AlRuSr2O6 [Fm-3m, no. 225], (001) in-plane biaxial strain of +1%; PBEsol (remark: not the ground state); DOS within ~0.2 eV of E_F 0.297 states/eV per atom; spin polarisation near the Fermi level 12.33 %; largest local spin magnetic moment μ_spin 1.227 μ_B; ΔE vs. the undeformed cell 2.145 meV per atom; average in-plane stress (tensile positive) 3.180 GPa
AlPd4 [I4/m, no. 87]; PBEsol; DOS within ~0.2 eV of E_F 0.601 states/eV per atom